first transition state in the aqueous cleavage of the Si-P bond of SiH2(OH)-PH2 (a cluster model of phosphorus-doped silicon) by HF, 3 further explicit waters, etchant at 1 mol/L, associative path; at this point: Si-F forms and 2 H transfers / ωB97M-V/SMD//B3LYP-D4 / Si-P Wiberg bond order (bond to the leaving group): 0.91 / intrinsic atomic orbital charge on the central Si: 1.03 e / intrinsic atomic orbital charge on the leaving P: -0.23 e / Si-F Wiberg bond order (forming bond): 0.33
intermediate in the aqueous cleavage of the Si-P bond of SiH2(OH)-PH2 (a cluster model of phosphorus-doped silicon) by water, 3 further explicit waters, in pure water, associative path; at this point: adduct / ωB97M-V/SMD//B3LYP-D4 / Si-P Wiberg bond order (bond to the leaving group): 0.87 / intrinsic atomic orbital charge on the central Si: 1.08 e / intrinsic atomic orbital charge on the leaving P: -0.24 e